DFT results

Crystal	Symmetry	System	Functional	Result
NiMgK2F6	P4/mmm, No. 123	-	r2SCAN+rVV10	highest spin moment of any atom 1.779 μ_B
In2AlSc3N6	C2/m, No. 12	(100) surface plane, d_slab = 14.1 Å	MACE-MPA-0 (machine-learned potential)	surface energy γ 1.66 J/m^2